{"compound": "reaction Ir(EtCp)* + O* → Ir* + cyclo[C(CH2CH3)(O)CHCHCHCH]* on Ir(111)", "method": "optB88-vdW//rev-vdW-DF2", "remark": "the same calculation in rev-vdW-DF2 missed its lab check; the saddle is only one stage's, and another may be higher; the barrier may be too low, as DFT didn't follow the whole path; DFT didn't follow the whole path", "transition-state energy relative to the separately adsorbed reactants [eV]": 2.25}
{"compound": "the gas-phase dissociative ionization e⁻ + WCl5(OH) → WCl4(OH)⁺ + Cl + 2 e⁻", "method": "ωB97M-V//ωB97X-D3(BJ)", "remark": "not checked against measurements", "thermochemical onset at 0 K [eV]": 10.44}